DFT results

With r2SCAN+rVV10, we obtain for In(CH3)3 adsorbate on the bare Ru(10-10) surface (coverage 1.09 per nm², reacted: split into InCH3 (on Ru) and 2 × CH3 (on Ru), 2 In-C bonds opened) an adsorbate Bader charge (all original atoms) of -0.21 e and a work function shift upon adsorption of -0.53 eV.